Simulation summary

SiHF3(ads) on Rh(111) by rev-vdW-DF2 (remark: some starts fell apart, so it may be short-lived) => d_F–Si of the adsorbed species 1.59 Å, d_Si–H of the adsorbed species 1.47 Å
SiCl2F2 adspecies on the Si termination of Mo3Si(110) by rev-vdW-DF2 => d_F–Si of the adsorbed species 1.58 Å, maximum Si–Cl bond distance in the adsorbate 2.03 Å
SiH2F2 on tetragonal WSi2(112) with Si termination by rev-vdW-DF2 => d_F–Si of the adsorbed species 1.60 Å, d_Si–H of the adsorbed species 1.48 Å
SiF3I adsorbed on Si-terminated hexagonal MoSi2(10-11) by rev-vdW-DF2 => d_F–Si of the adsorbed species 1.58 Å, d_Si–I of the adsorbed species 2.41 Å